DFT results

* Br/Mo3Si(110) (adatom, Si-terminated surface, preadsorbed O at 11.8 nm⁻²), lateral cell area: 1.35 nm²: rev-vdW-DF2 (remark: the surface itself rearranges; the layer has a lower arrangement that the search missed) nearest surface Si distance from adsorbate Br 2.25 Å